Relaxed structures from a DFT study of one Nb atom on free-standing monolayer GaSe with one Se vacancy in the upper face

They can include metastable forms and reference structures, such as a clean host or a free molecule. Learned potentials proposed many of the starting structures, and made any amorphous part.

A slab (Ga32NbSe31, net moment 3 μB), relaxed in r2SCAN+rVV10:
64
Lattice="15.0029 0 0 -7.5014 12.9929 0 0 0 19" pbc="T T F"
Se -3.682 12.941 6.905
Se 3.677 12.941 6.904
Se 7.499 12.985 6.894
Se -1.88 3.296 6.956
Se 1.876 3.296 6.955
Se -1.877 9.718 7.038
Se 1.873 9.718 7.038
Se -0.002 12.974 7.036
Se 5.631 3.26 7.074
Se 9.368 3.26 7.074
Se -0.002 6.485 7.08
Se 3.772 6.509 7.115
Se 7.499 6.522 7.091
Se 11.227 6.509 7.115
Se 5.674 9.782 7.161
Se 9.325 9.782 7.161
Ga 1.921 1.068 7.97
Ga 13.077 1.067 7.969
Ga 5.611 1.057 8.165
Ga 9.388 1.057 8.165
Ga -0.001 4.301 8.192
Ga 3.721 4.311 8.194
Ga 11.279 4.311 8.194
Ga 7.499 4.359 8.237
Ga -1.875 7.581 8.232
Ga 1.871 7.581 8.231
Ga -3.736 10.834 8.2
Ga -0.002 10.8 8.193
Ga 3.732 10.835 8.199
Ga 5.644 7.61 8.28
Ga 9.355 7.61 8.28
Ga 7.5 10.965 8.406
Ga 1.853 0.869 10.372
Ga 13.147 0.869 10.371
Ga 5.621 1.059 10.598
Ga 9.379 1.059 10.598
Ga -0.001 4.337 10.642
Ga 3.751 4.263 10.639
Ga 11.249 4.263 10.639
Ga -3.745 10.822 10.637
Ga -0.002 10.793 10.629
Ga 3.742 10.822 10.637
Ga 7.499 4.372 10.669
Ga -1.88 7.577 10.658
Ga 1.877 7.577 10.658
Ga 5.654 7.637 10.708
Ga 9.345 7.638 10.709
Ga 7.5 11.436 10.883
Se 3.728 0.018 11.75
Se 11.272 0.018 11.75
Se 5.627 3.217 11.793
Se 9.373 3.217 11.792
Se 3.737 6.442 11.797
Se 11.263 6.443 11.797
Se -0.001 6.494 11.807
Se -1.878 9.74 11.814
Se 1.875 9.74 11.813
Se -5.656 9.852 11.792
Se 5.652 9.851 11.791
Se -0.001 12.976 11.758
Se -1.738 3.117 11.866
Se 1.736 3.117 11.866
Se 7.5 6.51 11.881
Nb -0.002 1.042 12.106

A slab (Ga32NbSe31, net moment 3 μB), relaxed in r2SCAN+rVV10:
64
Lattice="15.0029 0 0 -7.5014 12.9929 0 0 0 19" pbc="T T F"
Se -0.002 0.099 6.783
Se -5.495 9.688 6.817
Se 5.497 9.69 6.826
Se 3.753 0.01 7.111
Se 7.5 0.011 7.11
Se 11.246 0.009 7.112
Se 1.873 3.218 7.148
Se 13.125 3.22 7.147
Se 5.625 3.259 7.111
Se 9.374 3.258 7.112
Se -0.001 6.475 7.078
Se 3.74 6.48 7.148
Se 7.499 6.512 7.12
Se 11.259 6.48 7.147
Se -1.861 9.741 7.113
Se 1.86 9.741 7.116
Ga 7.505 10.809 7.576
Ga 5.616 7.649 8.203
Ga 9.383 7.651 8.2
Ga -3.768 10.824 8.212
Ga 3.767 10.825 8.218
Ga 1.808 1.014 8.284
Ga 13.191 1.016 8.283
Ga 5.625 1.092 8.27
Ga 9.376 1.092 8.272
Ga -0.002 4.325 8.283
Ga 3.741 4.303 8.293
Ga 7.499 4.332 8.271
Ga 11.258 4.304 8.293
Ga -1.844 7.568 8.264
Ga 1.841 7.568 8.265
Ga -0.001 10.845 8.272
Ga 7.507 11.175 9.917
Ga 5.625 1.112 10.7
Ga 9.375 1.112 10.702
Ga -0.003 4.274 10.708
Ga 3.72 4.277 10.717
Ga 11.276 4.281 10.716
Ga 7.498 4.352 10.702
Ga -1.846 7.564 10.692
Ga 1.84 7.563 10.693
Ga 5.659 7.699 10.657
Ga 9.336 7.703 10.655
Ga -0.003 10.849 10.699
Ga -3.745 10.851 10.674
Ga 3.739 10.851 10.679
Ga 1.555 0.723 10.754
Ga 13.441 0.73 10.751
Se 3.743 0.001 11.808
Se 11.256 0.001 11.813
Se 1.834 3.088 11.783
Se 13.161 3.092 11.784
Se 3.781 6.542 11.793
Se 11.214 6.546 11.791
Se 7.499 6.573 11.808
Se -1.883 9.742 11.83
Se 1.875 9.741 11.831
Se 7.499 0.018 11.861
Se 5.633 3.272 11.879
Se 9.364 3.273 11.879
Se -0.003 6.455 11.88
Se -5.708 9.959 11.882
Se 5.698 9.953 11.887
Nb 7.487 11.917 12.217

A slab (Ga32NbSe31, net moment 3 μB), relaxed in r2SCAN+rVV10:
64
Lattice="15.0029 0 0 -7.5014 12.9929 0 0 0 19" pbc="T T F"
Se -1.884 3.325 6.907
Se -5.562 9.699 6.9
Se 7.492 12.989 6.896
Se 0.006 6.5 7.038
Se 11.25 6.496 7.036
Se -1.87 9.749 7.039
Se 5.569 9.709 6.955
Se 3.696 12.964 6.96
Se 7.464 0.006 7.115
Se 5.586 3.227 7.095
Se 9.346 3.239 7.073
Se 3.734 6.46 7.116
Se 7.478 6.476 7.073
Se 1.867 9.741 7.074
Se 3.678 0.016 7.162
Se 1.848 3.176 7.164
Ga 13.105 1.122 7.977
Ga 7.523 10.784 7.963
Ga 9.393 1.059 8.194
Ga -0.033 4.333 8.2
Ga 7.462 4.309 8.236
Ga 11.263 4.322 8.165
Ga -1.87 7.583 8.193
Ga 1.856 7.574 8.229
Ga 5.612 7.604 8.193
Ga 9.375 7.597 8.163
Ga -3.767 10.801 8.198
Ga -0.016 10.816 8.229
Ga 3.758 10.832 8.189
Ga 5.574 1.075 8.281
Ga 3.714 4.289 8.281
Ga 1.74 1.002 8.409
Ga 13.309 1.171 10.382
Ga 7.662 10.944 10.364
Ga 9.422 1.111 10.64
Ga -0.018 4.334 10.638
Ga 11.255 4.337 10.598
Ga -1.862 7.588 10.628
Ga 5.67 7.605 10.639
Ga 9.379 7.589 10.597
Ga -3.761 10.816 10.636
Ga 3.723 10.813 10.639
Ga 5.55 1.071 10.709
Ga 3.699 4.272 10.709
Ga 7.452 4.303 10.668
Ga 1.862 7.572 10.657
Ga -0.016 10.824 10.656
Ga 1.334 0.768 10.885
Se 7.541 0.008 11.797
Se 1.78 3.162 11.787
Se 13.102 3.223 11.753
Se 9.386 3.258 11.793
Se -3.754 6.501 11.758
Se -0.01 6.49 11.812
Se 3.774 6.528 11.797
Se 7.514 6.503 11.791
Se -1.889 9.742 11.809
Se 1.859 9.738 11.809
Se 9.333 9.748 11.75
Se -3.87 12.957 11.789
Se 5.598 3.235 11.879
Se 5.649 9.92 11.863
Se 3.917 12.927 11.864
Nb 6.583 12.455 12.104

A slab (Ga32NbSe31, net moment 3 μB), relaxed in r2SCAN+rVV10:
64
Lattice="15.0029 0 0 -7.5014 12.9929 0 0 0 19" pbc="T T F"
Nb 7.162 10.893 6.326
Se 14.919 0.065 7.718
Se 11.169 0.024 7.778
Se -1.912 3.326 7.807
Se 9.368 9.757 7.848
Se 7.446 0.021 7.903
Se 1.825 3.205 7.941
Se 5.573 3.246 7.903
Se 9.331 3.27 7.873
Se -3.77 6.529 7.879
Se -0.003 6.513 7.879
Se 3.726 6.476 7.92
Se 7.487 6.491 7.873
Se -1.886 9.758 7.868
Se 1.839 9.761 7.855
Se -3.799 12.985 7.935
Se 5.534 9.712 7.959
Ga 9.339 1.103 9.027
Ga 13.016 1.151 8.953
Ga 11.222 4.354 9.016
Ga -1.877 7.6 9.039
Ga 9.358 7.583 9.046
Ga -0.026 10.838 9.044
Ga 3.636 10.921 9.028
Ga 1.81 1.027 9.119
Ga 5.578 1.091 9.085
Ga -0.046 4.35 9.058
Ga 3.695 4.302 9.087
Ga 7.456 4.319 9.05
Ga 5.625 7.485 9.086
Ga 1.854 7.607 9.053
Ga -3.734 10.815 9.085
Ga 7.532 10.868 9.143
Ga 13.414 1.167 11.399
Ga 11.227 4.346 11.446
Ga 1.21 0.74 11.497
Ga 5.51 1.073 11.516
Ga 9.414 1.107 11.463
Ga 3.656 4.261 11.519
Ga 7.441 4.329 11.486
Ga -0.023 4.361 11.492
Ga -1.865 7.61 11.474
Ga 1.882 7.628 11.484
Ga 5.645 7.639 11.515
Ga 9.351 7.603 11.478
Ga -3.738 10.838 11.524
Ga 0.019 10.85 11.478
Ga 3.801 10.912 11.454
Ga 7.72 11.183 11.582
Se 11.416 0.092 12.539
Se 5.741 9.904 12.537
Se 3.557 0.013 12.582
Se 7.496 0.027 12.609
Se 1.743 3.099 12.579
Se 9.351 3.271 12.613
Se 13.095 3.294 12.623
Se -3.757 6.517 12.601
Se 0.011 6.538 12.635
Se 3.738 6.509 12.622
Se 7.488 6.503 12.647
Se 1.934 9.809 12.62
Se 5.573 3.243 12.665
Se -5.597 9.735 12.674
Se -1.84 9.762 12.65

A slab (Ga32NbSe31, net moment 3 μB), relaxed in r2SCAN+rVV10:
64
Lattice="15.0029 0 0 -7.5014 12.9929 0 0 0 19" pbc="T T F"
Se 7.499 12.877 6.739
Se -1.869 3.256 7.21
Se 1.866 3.256 7.21
Se 5.63 3.25 7.337
Se 9.369 3.25 7.337
Se -0.002 6.541 7.259
Se 3.749 6.485 7.31
Se 7.5 6.502 7.291
Se 11.25 6.485 7.311
Se -5.57 9.731 7.268
Se 5.566 9.731 7.268
Se -1.87 9.78 7.279
Se 1.866 9.78 7.279
Se 7.5 0.02 7.374
Se 3.66 0.056 7.438
Se 11.339 0.056 7.438
Ga 7.499 10.927 8.231
Ga -0.002 4.335 8.343
Ga 1.505 1.05 8.371
Ga 13.493 1.049 8.372
Ga 3.702 4.301 8.437
Ga 11.297 4.3 8.437
Ga -1.877 7.605 8.42
Ga 1.874 7.605 8.42
Ga 5.627 7.594 8.448
Ga 9.372 7.594 8.448
Ga 5.588 1.099 8.501
Ga 9.412 1.098 8.501
Ga 7.5 4.36 8.485
Ga -3.738 10.844 8.464
Ga -0.002 10.824 8.471
Ga 3.735 10.844 8.463
Nb -0.002 1.5 10.585
Ga 7.5 11.469 10.65
Ga -0.001 4.447 10.808
Ga -1.88 7.571 10.849
Ga 1.877 7.571 10.848
Ga 5.682 1.128 10.922
Ga 9.318 1.128 10.922
Ga 3.716 4.296 10.871
Ga 11.284 4.296 10.871
Ga 7.5 4.401 10.922
Ga 5.662 7.678 10.873
Ga 9.338 7.678 10.873
Ga -3.674 10.735 10.896
Ga 3.671 10.736 10.896
Ga -0.002 10.796 10.909
Ga 2.116 0.505 11.184
Ga 12.883 0.505 11.184
Se -5.743 9.948 11.889
Se 5.74 9.948 11.889
Se -1.764 3.192 11.981
Se 1.761 3.192 11.982
Se -0.001 6.515 12.018
Se 3.762 6.51 11.998
Se 11.238 6.51 11.998
Se 5.616 3.288 12.076
Se 9.384 3.288 12.076
Se 7.5 6.576 12.075
Se -1.846 9.671 12.091
Se 1.843 9.672 12.091
Se -0.002 12.986 12.076
Se -3.459 12.833 12.261
Se 3.455 12.833 12.261

A slab (Ga32NbSe31, net moment 3 μB), relaxed in r2SCAN+rVV10:
64
Lattice="15.0029 0 0 -7.5014 12.9929 0 0 0 19" pbc="T T F"
Se 1.934 3.276 6.915
Se 13.065 3.277 6.91
Se -0.002 6.528 6.924
Se 5.653 3.261 7.045
Se 9.347 3.262 7.047
Se -3.768 6.539 7.002
Se 3.764 6.539 7.001
Se 7.5 6.547 7.043
Se -5.555 9.781 6.967
Se 5.552 9.781 6.968
Se 3.761 0.039 7.106
Se 7.499 0.026 7.108
Se 11.238 0.039 7.106
Se -1.876 9.784 7.05
Se 1.873 9.784 7.052
Se -0.003 0.122 7.412
Ga -0.003 4.305 8.022
Ga 3.748 4.372 8.125
Ga 11.254 4.371 8.125
Ga -1.856 7.577 8.142
Ga 1.853 7.577 8.142
Ga 5.628 1.121 8.244
Ga 9.371 1.12 8.244
Ga 7.5 4.384 8.206
Ga 5.611 7.646 8.175
Ga 9.388 7.647 8.175
Ga 7.5 10.714 8.156
Ga -0.002 10.83 8.223
Ga -3.743 10.851 8.245
Ga 3.74 10.852 8.245
Ga 2.028 1.229 8.338
Ga 12.97 1.232 8.338
Nb -0.003 1.244 10.047
Ga -0.003 4.282 10.443
Ga 7.501 11.329 10.478
Ga 3.72 4.311 10.551
Ga 11.283 4.31 10.551
Ga 7.5 4.397 10.638
Ga -1.845 7.517 10.573
Ga 1.841 7.516 10.573
Ga 5.638 7.696 10.613
Ga 9.36 7.696 10.613
Ga -0.002 10.796 10.649
Ga 5.644 1.126 10.678
Ga 9.356 1.125 10.678
Ga -3.69 10.76 10.691
Ga 3.686 10.76 10.691
Ga 1.98 0.464 11.248
Ga 13.019 0.459 11.247
Se 1.809 3.128 11.618
Se 13.193 3.125 11.62
Se -0.002 6.4 11.723
Se 3.752 6.497 11.717
Se 11.247 6.497 11.715
Se -5.704 9.904 11.743
Se 5.7 9.903 11.743
Se 5.606 3.302 11.789
Se 9.395 3.302 11.787
Se 7.5 6.579 11.769
Se -1.833 9.64 11.798
Se 1.829 9.639 11.797
Se -0.002 12.991 11.8
Se -3.44 12.828 12.089
Se 3.436 12.827 12.09

A slab (Ga32NbSe31, net moment 3 μB), relaxed in r2SCAN+rVV10:
64
Lattice="15.0029 0 0 -7.5014 12.9929 0 0 0 19" pbc="T T F"
Se 7.346 12.909 6.343
Se -1.875 3.404 7.708
Se -5.493 9.669 7.71
Se 7.558 0.029 7.827
Se 11.384 0.06 7.844
Se 5.656 3.267 7.778
Se 3.804 6.533 7.827
Se 0.062 6.576 7.788
Se -1.778 9.761 7.79
Se 5.744 9.831 7.846
Se 3.682 0.015 7.941
Se 1.853 3.183 7.942
Se 9.412 3.271 7.861
Se -3.711 6.521 7.858
Se 7.538 6.518 7.861
Se 1.986 9.81 7.865
Nb 1.102 0.638 8.156
Ga 13.405 1.215 8.741
Ga 7.754 11.004 8.742
Ga 5.647 1.114 8.948
Ga 3.787 4.336 8.947
Ga -0.004 4.409 8.919
Ga -3.687 10.788 8.921
Ga 9.462 1.096 8.996
Ga 7.514 4.34 8.989
Ga 11.295 4.359 9.003
Ga -1.814 7.616 8.974
Ga 1.934 7.622 8.979
Ga 5.679 7.649 8.997
Ga 9.42 7.604 9.004
Ga 0.065 10.858 8.979
Ga 3.877 10.902 9.011
Ga 7.399 12.935 10.464
Ga 2.02 1.167 10.907
Ga 12.785 1.246 11.245
Ga 7.471 10.454 11.248
Ga -0.032 4.355 11.346
Ga -3.748 10.789 11.348
Ga 5.665 1.115 11.376
Ga 9.372 1.086 11.435
Ga 7.513 4.339 11.421
Ga 11.289 4.346 11.439
Ga 3.797 4.351 11.375
Ga -1.833 7.605 11.411
Ga 1.895 7.589 11.409
Ga 5.626 7.575 11.436
Ga 9.407 7.606 11.44
Ga 0.017 10.841 11.409
Ga 3.792 10.852 11.448
Se 3.655 0.044 12.346
Se 1.864 3.146 12.344
Se 7.489 0.011 12.583
Se -1.829 3.25 12.619
Se 5.634 3.254 12.581
Se 9.395 3.264 12.578
Se -3.713 6.519 12.578
Se 0.03 6.494 12.57
Se 3.753 6.482 12.583
Se 7.523 6.506 12.579
Se -5.603 9.785 12.621
Se -1.864 9.774 12.571
Se 1.895 9.757 12.567
Se 11.233 0.007 12.657
Se 5.621 9.728 12.657

A slab (Ga32NbSe31, net moment 3 μB), relaxed in r2SCAN+rVV10:
64
Lattice="15.0029 0 0 -7.5014 12.9929 0 0 0 19" pbc="T T F"
Se 7.498 12.789 5.992
Nb -0.002 1.129 7.854
Se -1.805 3.175 8.139
Se 1.801 3.176 8.141
Se 5.641 3.226 8.227
Se 9.358 3.226 8.23
Se -0.002 6.494 8.175
Se 3.751 6.481 8.222
Se 7.5 6.523 8.157
Se 11.248 6.48 8.223
Se -1.86 9.729 8.192
Se 1.858 9.731 8.194
Se -5.663 9.881 8.212
Se 5.659 9.881 8.212
Se -3.654 12.99 8.228
Se 3.652 12.991 8.227
Se -0.002 12.991 8.286
Ga 7.498 11.564 8.968
Ga -0.002 4.349 9.35
Ga 5.661 7.667 9.314
Ga 9.338 7.667 9.313
Ga 3.771 4.292 9.366
Ga 11.228 4.292 9.368
Ga 7.499 4.376 9.366
Ga -1.866 7.575 9.354
Ga 1.862 7.575 9.354
Ga -3.719 10.81 9.361
Ga -0.002 10.798 9.396
Ga 3.717 10.812 9.362
Ga 1.964 0.788 9.506
Ga 13.035 0.791 9.508
Ga 5.649 1.08 9.453
Ga 9.351 1.079 9.453
Ga 7.5 10.866 11.431
Ga 5.649 7.602 11.745
Ga 9.35 7.602 11.744
Ga 3.711 4.281 11.804
Ga 7.499 4.341 11.802
Ga 11.29 4.28 11.805
Ga -0.002 4.35 11.793
Ga -1.868 7.602 11.784
Ga 1.865 7.602 11.784
Ga -0.002 10.82 11.834
Ga -3.75 10.861 11.795
Ga 3.747 10.861 11.796
Ga 1.475 0.95 11.938
Ga 13.521 0.951 11.941
Ga 5.553 1.072 11.881
Ga 9.447 1.071 11.882
Se 5.716 9.833 12.827
Se 9.284 9.833 12.827
Se -0.002 6.511 12.949
Se 3.759 6.501 12.891
Se 7.5 6.518 12.941
Se 11.24 6.501 12.89
Se -1.83 3.217 12.956
Se 1.826 3.217 12.952
Se 5.613 3.267 12.975
Se 9.386 3.266 12.973
Se -1.897 9.748 12.977
Se 1.893 9.748 12.977
Se -3.888 12.984 13.005
Se -0.002 12.988 12.991
Se 3.885 12.984 13.008

A slab (Ga32NbSe31, net moment 3 μB), relaxed in r2SCAN+rVV10:
64
Lattice="15.0029 0 0 -7.5014 12.9929 0 0 0 19" pbc="T T F"
Se 0.142 0.424 5.899
Nb -0.003 1.862 7.663
Se 1.885 3.543 7.943
Se -1.909 3.519 7.961
Se -0.024 6.656 8.199
Se 3.72 0.003 8.317
Se 7.526 0.009 8.333
Se 5.63 3.224 8.284
Se 9.365 3.223 8.257
Se 3.76 6.506 8.327
Se 7.489 6.508 8.294
Se 11.184 6.59 8.289
Se 5.609 9.735 8.319
Se -1.929 9.803 8.29
Se 1.855 9.763 8.263
Se 9.251 9.902 8.393
Se 3.864 12.967 8.357
Ga -0.028 4.508 9.282
Ga 13.689 0.353 9.365
Ga 1.654 0.845 9.402
Ga 3.768 4.314 9.432
Ga 7.502 4.333 9.437
Ga 11.201 4.378 9.371
Ga -1.909 7.647 9.425
Ga 1.864 7.625 9.434
Ga 5.611 1.066 9.474
Ga 9.461 1.065 9.457
Ga 5.636 7.586 9.486
Ga 9.306 7.671 9.467
Ga -0.013 10.824 9.456
Ga 3.714 10.81 9.458
Ga -3.778 10.863 9.511
Ga 7.328 10.945 9.592
Ga 13.146 0.897 11.722
Ga 0.003 4.254 11.717
Ga 11.249 4.289 11.805
Ga 1.69 0.682 11.88
Ga 5.591 1.045 11.903
Ga 9.39 1.069 11.882
Ga 3.681 4.218 11.866
Ga 7.481 4.334 11.873
Ga -1.861 7.553 11.852
Ga 1.862 7.556 11.862
Ga 5.661 7.629 11.915
Ga 9.34 7.619 11.897
Ga -3.714 10.785 11.945
Ga 0.019 10.785 11.893
Ga 3.758 10.788 11.893
Ga 7.626 11.306 12.083
Se 13.158 3.105 12.841
Se 1.76 3.03 12.889
Se 5.6 3.229 13.026
Se 9.383 3.25 13.007
Se -0.002 6.387 12.959
Se 3.735 6.441 12.976
Se 11.256 6.453 12.97
Se 5.701 9.849 13.032
Se 0.009 12.97 13.035
Se 3.793 12.969 13.041
Se 7.499 6.485 13.066
Se -1.834 9.685 13.069
Se 1.885 9.697 13.064
Se -5.618 9.767 13.082
Se -3.769 12.944 13.101

A slab (Ga32NbSe31, net moment 3 μB), relaxed in r2SCAN+rVV10:
64
Lattice="15.0029 0 0 -7.5014 12.9929 0 0 0 19" pbc="T T F"
Se -7.349 12.905 6.342
Se 1.872 3.403 7.709
Se 5.49 9.669 7.709
Se 7.442 0.03 7.827
Se 3.618 0.059 7.843
Se 9.343 3.267 7.777
Se 11.196 6.533 7.827
Se -0.065 6.575 7.788
Se 1.774 9.761 7.787
Se 9.257 9.83 7.844
Se 11.318 0.015 7.939
Se 13.146 3.183 7.94
Se 5.587 3.271 7.861
Se 3.707 6.521 7.857
Se 7.462 6.518 7.861
Se -1.989 9.809 7.864
Nb 13.897 0.639 8.153
Ga 1.598 1.213 8.738
Ga 7.247 11.003 8.739
Ga 9.354 1.114 8.947
Ga 11.212 4.336 8.947
Ga 0 4.408 8.919
Ga 3.684 10.788 8.919
Ga 5.538 1.097 8.997
Ga 7.485 4.34 8.989
Ga 3.705 4.359 9.003
Ga -1.937 7.622 8.978
Ga 1.811 7.616 8.973
Ga 5.579 7.604 9.003
Ga 9.32 7.649 8.997
Ga -3.879 10.901 9.011
Ga -0.068 10.859 8.978
Ga -7.403 12.937 10.46
Ga 12.977 1.169 10.901
Ga 2.212 1.245 11.247
Ga 7.529 10.455 11.246
Ga 0.028 4.355 11.346
Ga 3.743 10.79 11.346
Ga 5.626 1.087 11.436
Ga 9.335 1.115 11.374
Ga 3.71 4.346 11.439
Ga 7.486 4.339 11.421
Ga 11.202 4.351 11.375
Ga -1.898 7.589 11.408
Ga 1.829 7.605 11.41
Ga 5.592 7.606 11.439
Ga 9.373 7.576 11.435
Ga -0.021 10.841 11.408
Ga -3.795 10.853 11.448
Se 11.346 0.044 12.342
Se 13.135 3.145 12.343
Se 7.511 0.012 12.581
Se 1.825 3.25 12.619
Se 5.604 3.265 12.578
Se 9.365 3.254 12.58
Se -0.033 6.495 12.569
Se 3.71 6.52 12.578
Se 7.476 6.506 12.578
Se 11.246 6.482 12.582
Se -1.898 9.757 12.566
Se 1.86 9.774 12.569
Se 5.599 9.786 12.618
Se 3.766 0.006 12.658
Se 9.378 9.728 12.657

A slab (Ga32NbSe31, net moment 3 μB), relaxed in r2SCAN+rVV10:
64
Lattice="15.0029 0 0 -7.5014 12.9929 0 0 0 19" pbc="T T F"
Nb 0.018 2.615 6.459
Se 2.427 3.308 6.5
Se 0.365 0.181 6.686
Se 12.779 3.433 6.821
Se -3.459 12.896 7.108
Se 7.669 0.012 7.343
Se 5.727 3.297 7.32
Se 0.03 6.527 7.309
Se -3.836 6.664 7.329
Se 9.311 3.262 7.362
Se 7.469 6.618 7.411
Se 3.805 6.692 7.38
Se -1.815 9.759 7.389
Se -5.703 9.881 7.402
Se 1.97 9.875 7.496
Se 5.646 9.97 7.501
Ga 2.245 1.25 8.048
Se 11.565 0.307 8.241
Ga 3.772 4.418 8.301
Ga 5.745 1.074 8.421
Ga -0.089 4.278 8.39
Ga 11.152 4.469 8.409
Ga 7.509 4.423 8.531
Ga -1.856 7.578 8.49
Ga 1.851 7.643 8.536
Ga -3.731 10.855 8.474
Ga 7.528 11.263 8.492
Ga 9.323 7.719 8.568
Ga 5.659 7.762 8.606
Ga 0.031 10.885 8.58
Ga 9.337 1.171 8.699
Ga 3.805 10.895 8.817
Ga 12.71 0.718 10.459
Ga 1.859 1.089 10.463
Ga 7.38 12.74 10.457
Ga 3.591 4.271 10.747
Ga -0.166 4.275 10.797
Ga 11.169 4.277 10.846
Ga 5.578 1.038 10.855
Ga 7.442 4.348 10.947
Ga -1.92 7.539 10.918
Ga -3.839 10.832 10.915
Ga 1.755 7.533 10.963
Ga 9.321 7.549 10.998
Ga 5.575 7.585 11.042
Ga -0.065 10.833 11.014
Ga 9.185 1.074 11.112
Ga 3.662 10.712 11.239
Se 12.993 2.936 11.689
Se 1.734 3.129 11.833
Ga 7.376 10.801 11.787
Se 3.601 0.066 11.9
Se 5.49 3.239 11.936
Se 3.657 6.384 12.001
Se 9.306 3.3 12.14
Se -0.106 6.378 12.089
Se 11.225 6.412 12.052
Se -1.968 9.716 12.071
Se 7.446 6.476 12.163
Se 1.71 9.638 12.237
Se -0.182 12.972 12.229
Se 3.609 12.968 12.194
Se -5.551 9.64 12.286
Se 5.432 9.545 12.541

A slab (Ga32NbSe31, net moment 3 μB), relaxed in r2SCAN+rVV10:
64
Lattice="15.0029 0 0 -7.5014 12.9929 0 0 0 19" pbc="T T F"
Se 1.855 3.328 7.031
Se -5.528 9.638 6.957
Se 5.547 9.722 7.032
Se -3.61 12.961 6.957
Se -1.862 3.361 7.099
Se 3.717 6.515 7.127
Se 3.659 12.924 7.098
Se 7.534 0.021 7.158
Se 9.389 3.241 7.23
Se 5.611 3.258 7.157
Se -0.014 6.497 7.194
Se 7.485 6.503 7.157
Se 11.25 6.456 7.158
Se -1.865 9.738 7.155
Se 1.867 9.756 7.194
Se -7.249 12.847 7.609
Nb 13.114 1.089 8.151
Ga -3.781 10.844 8.22
Ga 5.639 1.067 8.284
Ga 2.292 1.253 8.289
Ga 7.478 4.344 8.319
Ga 3.714 4.359 8.278
Ga -1.903 7.58 8.322
Ga 1.86 7.588 8.328
Ga 5.582 7.596 8.278
Ga 9.396 7.575 8.284
Ga 7.563 10.381 8.289
Ga -0.015 10.85 8.322
Ga 9.374 1.079 8.395
Ga 0.047 4.327 8.357
Ga 11.254 4.335 8.396
Ga 3.777 10.789 8.356
Ga 14.752 0.144 10.206
Ga 12.51 1.438 10.569
Ga 5.534 1.083 10.724
Ga 1.881 1.242 10.679
Ga 3.69 4.361 10.721
Ga 7.459 4.355 10.74
Ga -1.935 7.612 10.748
Ga 5.57 7.616 10.721
Ga 9.33 7.658 10.724
Ga 7.366 10.742 10.679
Ga -3.859 10.889 10.672
Ga -0.058 10.862 10.748
Ga 9.298 1.064 10.831
Ga -0.047 4.326 10.803
Ga 11.228 4.408 10.831
Ga 1.84 7.599 10.754
Ga 3.731 10.87 10.803
Se -1.97 9.799 11.847
Se 3.651 0.028 11.885
Se 7.394 0.014 11.94
Se 5.569 3.264 11.861
Se 9.326 3.277 11.916
Se -0.052 6.53 11.898
Se 3.718 6.515 11.893
Se 7.459 6.537 11.861
Se 11.186 6.582 11.94
Se 1.82 9.772 11.898
Se 9.302 9.816 11.886
Se 11.168 0.006 12.043
Se 1.856 3.316 11.966
Se 13.08 3.316 12.043
Se 5.557 9.727 11.965

A slab (Ga32NbSe31, net moment 3 μB), relaxed in r2SCAN+rVV10:
64
Lattice="15.0029 0 0 -7.5014 12.9929 0 0 0 19" pbc="T T F"
Se -7.458 12.974 6.817
Se 1.897 3.378 7.154
Se 5.523 9.662 7.158
Se 3.813 0.004 7.251
Se 7.506 0.01 7.327
Se 9.378 3.247 7.319
Se -1.884 3.283 7.281
Se 5.629 3.251 7.328
Se -0.019 6.5 7.331
Se 3.749 6.497 7.34
Se 7.5 6.49 7.325
Se 11.245 6.487 7.323
Se 9.393 9.694 7.27
Se -1.913 9.763 7.34
Se 1.856 9.753 7.326
Se 3.708 12.975 7.269
Ga 13.196 1.03 8.234
Ga 1.889 1.194 8.175
Ga 7.399 10.776 8.185
Ga 5.632 1.085 8.483
Ga 9.386 1.084 8.48
Ga 0.017 4.309 8.465
Ga 3.74 4.327 8.468
Ga 7.507 4.327 8.481
Ga 11.254 4.324 8.481
Ga -1.894 7.587 8.479
Ga 1.857 7.588 8.474
Ga 5.626 7.588 8.467
Ga 9.376 7.568 8.484
Ga -0.018 10.835 8.479
Ga 3.769 10.821 8.462
Ga -3.8 10.858 8.484
Nb -7.393 12.942 9.614
Ga 5.62 1.09 10.916
Ga 9.401 1.087 10.911
Ga 0.018 4.295 10.915
Ga 3.741 4.31 10.906
Ga 7.509 4.326 10.908
Ga 11.258 4.311 10.912
Ga -1.888 7.586 10.904
Ga 1.86 7.588 10.896
Ga 5.642 7.596 10.905
Ga 9.369 7.576 10.916
Ga -0.013 10.833 10.904
Ga 3.786 10.83 10.912
Ga -3.807 10.863 10.931
Ga 13.348 0.953 11.099
Ga 1.734 1.087 11.187
Ga 7.423 10.961 11.177
Se -0.011 6.492 12.041
Se 3.753 6.496 12.023
Se -1.905 9.761 12.046
Se 1.872 9.755 12.043
Se 3.767 0.019 12.124
Se 7.51 0.009 12.055
Se -1.866 3.23 12.071
Se 9.38 3.246 12.075
Se 5.629 3.255 12.063
Se 7.497 6.489 12.066
Se 11.249 6.485 12.061
Se 9.363 9.724 12.108
Se 3.771 12.991 12.074
Se 1.89 3.315 12.183
Se 5.577 9.702 12.172
